Calculated properties

## TiIrGe (P-62c), Ga substituting for Ge, 1 in 12
r²SCAN+SOC results
remark: doubtful: the average over energy may be far from the value at the Fermi level itself, and can even change the other way
density of states within about 0.4 eV of the Fermi level: 0.375 states/eV per atom

## (110)-oriented BaPdCuGa2 surface (P4/nmm), 8.7 Å thick film
LDA results
remark: doubtful: it includes the strain energy of another functional's geometry
surface energy: 1.1 J/m2

## MoCrC (P3m1)
r²SCAN results
volume: 11 Å³/atom

## Ru2Rh2NiAl5, (110) slab, ~8 Å thick, outermost Ru replaced by Ir
LDA results
work function: 5.0 eV